Within r²SCAN, Ba2Pd3P (Pmm2) is found to have a resistivity times mean free path along worst axis of 100 ×10⁻¹⁶ Ω m².
Nb5S4 (I4/m) was studied in r²SCAN, where its resistivity times mean free path along worst axis equals 28.5 ×10⁻¹⁶ Ω m².